DFT results

Q: What does DFT-HSE06 give for B(Si)–H(i) in α-quartz silica (charge +1, spin 1/2, about C1 symmetry, nucleus: O with 1 B at 1.41 Å and 1 Si at 1.65 Å, 2.24 Å from the atom with the most spin) (remark: HSE06, which gave the structure, may spread the hole too far)?
A: The ¹⁷O principal hyperfine coupling constant (smallest in magnitude) is 28.6 MHz, the intermediate-magnitude principal value of the ¹⁷O hyperfine tensor is 29.1 MHz, the ¹⁷O A-tensor eigenvalue of largest magnitude is -129 MHz and the A_iso^core(¹⁷O) is 44.2 MHz.

Q: What does DFT-HSE06 give for an Au(Hf) center in monoclinic hafnium oxide (charge +2, spin 1/2, about C1 symmetry, nucleus: O with 3 Hf at 2.06 to 2.11 Å, 2.59 Å from the atom with the most spin)?
A: The ¹⁷O principal hyperfine coupling constant (smallest in magnitude) is 2.70 MHz, the intermediate-magnitude principal value of the ¹⁷O hyperfine tensor is 3.07 MHz, the ¹⁷O A-tensor eigenvalue of largest magnitude is -46.4 MHz and the A_iso^core(¹⁷O) is 13.9 MHz.